{"formula": "orthorhombic ordered CdS₀.₆₂₅Se₀.₁₂₅Te₀.₂₅", "sg": "Pmm2, #25", "case": "manganese incorporated on the cadmium sublattice (site 1 of 6), 1-in-16 replacement", "xc": "DFT (PBEsol)", "substitution energy [eV]": 0.62}
{"formula": "tetragonal GaAuPt₆", "sg": "P4/mmm, #123", "case": "mercury incorporated on the gold sublattice, 1-in-4 replacement", "xc": "r2SCAN-L", "remark": "doubtful: it includes the strain energy of another functional's geometry", "substitution energy [eV]": 0.04}
{"formula": "rhombohedral ordered Rb₀.₅K₀.₅PbI₃", "sg": "R3, #146", "case": "selenium incorporated on the iodine sublattice (site 1 of 2), 1-in-18 replacement", "xc": "MACE-MPA-0+D3(BJ) (machine-learned potential)", "substitution energy [eV]": 1.61}
{"formula": "orthorhombic Ti₂HfSiO₈", "sg": "Cmm2, #35", "case": "iron incorporated on the titanium sublattice (site 2 of 2), 1-in-4 replacement", "xc": "DFT (PBEsol)", "substitution energy [eV]": 6.06}
{"formula": "hexagonal ScTe (scandium monotelluride)", "sg": "P6₃/mmc, #194", "case": "bromine incorporated on the tellurium sublattice (site 2 of 2), 1-in-16 replacement", "xc": "r2SCAN+D3(BJ)", "substitution energy [eV]": 0.76}
{"formula": "hexagonal InSc₄C₂S", "sg": "P6̄m2, #187", "case": "silicon incorporated on the indium sublattice, 1-in-4 replacement", "xc": "MACE-MPA-0 (machine-learned potential)", "substitution energy [eV]": 0.58}
{"formula": "tetragonal Ta₃B₂", "sg": "P4/mbm, #127", "case": "sodium incorporated on the tantalum sublattice (12-fold site), 1-in-18 replacement", "xc": "PET-OMat-S (machine-learned potential)", "substitution energy [eV]": 3.66}
{"formula": "rhombohedral Al₃B₂P₅", "sg": "R3m, #160", "case": "lead incorporated on the aluminum sublattice (site 2 of 3), 1-in-9 replacement", "xc": "PET-OMAD-S (machine-learned potential)", "substitution energy [eV]": 2.60}
{"formula": "hexagonal SrHOI", "sg": "P6₃mc, #186", "case": "tellurium incorporated on the iodine sublattice, 1-in-8 replacement", "xc": "DFT (PBEsol)", "substitution energy [eV]": 2.33}
{"formula": "monoclinic ZnSr₂O₃", "sg": "C2/c, #15", "case": "gallium incorporated on the zinc sublattice, 1-in-4 replacement", "xc": "HSE06 hybrid DFT", "substitution energy [eV]": 0.94}
{"formula": "SnGe5Si2", "sg": "I-4", "case": "Sb substituting for Sn, 1 in 5", "xc": "r2SCAN+rVV10", "substitution energy [eV]": 0.83}
{"formula": "orthorhombic ordered Sc₀.₅In₀.₂₅Ga₀.₂₅N", "sg": "Pmmm, #47", "case": "arsenic incorporated on the nitrogen sublattice (next to 2 Ga and 4 Sc), 1-in-16 replacement", "xc": "HSE06 hybrid DFT", "remark": "doubtful: it includes the strain energy of another functional's geometry", "substitution energy [eV]": 4.45}
{"formula": "Sn2TiO4", "sg": "P42/mbc", "case": "Ir substituting for Sn, 1 in 8", "xc": "HSE06 hybrid DFT", "remark": "doubtful: it includes the strain energy of another functional's geometry", "substitution energy [eV]": 4.18}
{"formula": "hexagonal Cu₂MgBa", "sg": "P6₃/mmc, #194", "case": "manganese incorporated on the copper sublattice, 1-in-16 replacement", "xc": "DFT (PBEsol)", "substitution energy [eV]": 1.39}
{"formula": "CsLaSTe", "sg": "R3m", "case": "Y substituting for La, 1 in 13", "xc": "PET-MAD-S 1.6 (machine-learned potential)", "substitution energy [eV]": 0.48}
{"formula": "monoclinic Pt₈YLa₃", "sg": "Cm, #8", "case": "copper incorporated on the platinum sublattice (site 1 of 4), 1-in-24 replacement", "xc": "r2SCAN+rVV10", "substitution energy [eV]": 1.15}